Simulation summary

According to rev-vdW-DF2, Mo(CH2CHCH2)4 on O/Mo(110) at an O precoverage of 11.4 atoms/nm² (in-plane cell area 1.75 nm²) (remark: the layer has a lower arrangement that the search missed) has a nearest-neighbour C_ads–Mo_surf distance of 2.55 Å, a largest Mo-C bond length inside the adsorbate of 2.46 Å and a d_max(C-C) within the adsorbate of 1.44 Å.